{"compound": "Cu2TaF8", "space_group": "P-3m1", "method": "r²SCAN+U", "Cu-3d N(EF) per eV per Cu atom": 0.65, "Ta-5d N(EF) per eV per Ta atom": 0.026, "F-2p N(EF) per eV per F atom": 0.022}
{"compound": "F6K2MnV", "space_group": "Fm-3m, no. 225", "method": "r²SCAN+U", "F 2p orbital occupancy per atom": 5.7, "VBM-referenced center of mass of the occupied F 2p partial DOS [eV]": -6.32}
{"compound": "CH8N3O4PS", "space_group": "C2/c, no. 15", "method": "r²SCAN+rVV10", "theoretical smallest direct gap [eV]": 4.00}
{"compound": "Li2TlScCl6", "space_group": "R-3", "method": "r²SCAN+rVV10", "hole effective mass in the ab plane [m_0]": 2.6, "mh* (∥ c) [m_0]": 0.74}
{"compound": "LaPd2Sn2", "space_group": "P21/m", "system": "119Sn Mössbauer spectrum", "method": "r²SCAN", "mean IS (vs. CaSnO3 or SnO2) [mm/s]": 1.75}
{"compound": "Al10HfMn2", "space_group": "Cmcm, no. 63", "method": "r²SCAN", "magnetic moment per atom [μB/atom]": 0.0}
{"compound": "Ca6NaO18Si4Ti", "space_group": "P-1, no. 2", "method": "r²SCAN", "theoretical smallest direct gap [eV]": 0.85}
{"compound": "SrHfPt", "space_group": "P4/nmm", "method": "r²SCAN", "stiffness coefficient c11 [GPa]": 124, "stiffness coefficient c12 [GPa]": 45.3, "stiffness coefficient c13 [GPa]": 40.9, "stiffness coefficient c33 [GPa]": 65.4, "stiffness coefficient c44 [GPa]": 21.3, "stiffness coefficient c66 [GPa]": 31.4}
{"compound": "INbS", "space_group": "F-43m, no. 216", "method": "r²SCAN+rVV10", "unsigned quadrupole coupling constant (QCC) of S [MHz]": 3.15, "highest S NQR frequency [MHz]": 1.62, "I-site Vzz [×10²¹ V/m²]": -16.8, "I quadrupolar asymmetry parameter ηQ": 0.05, "unsigned quadrupole coupling constant (QCC) of I [MHz]": 280, "highest I NQR frequency [MHz]": 83.9}
{"compound": "C2InNaO6", "space_group": "R-3, no. 148", "method": "r²SCAN", "C–O nearest-neighbor distance [Å]": 1.28, "In–O nearest-neighbor distance [Å]": 2.16, "Na–O nearest-neighbor distance [Å]": 2.38}
{"compound": "F6Hg3MoTe2", "space_group": "C2/m, no. 12", "method": "r²SCAN+U+rVV10", "Te 5p orbital occupancy per atom": 4.4, "VBM-referenced center of mass of the occupied Te 5p partial DOS [eV]": -2.59, "F 2p orbital occupancy per atom": 5.6, "VBM-referenced center of mass of the occupied F 2p partial DOS [eV]": -4.25}
{"compound": "C9H3Co2FO6", "space_group": "C2/c, no. 15", "method": "r²SCAN+rVV10 shifted to the HSE06 gap", "refractive index in the long-wavelength limit": 1.73, "ε∞": 3.01, "refractive index n (λ = 589 nm)": 1.76, "long-wavelength refractive-index anisotropy": 0.283, "birefringence at a wavelength of 589 nm": 0.305, "Abbe no.": 35}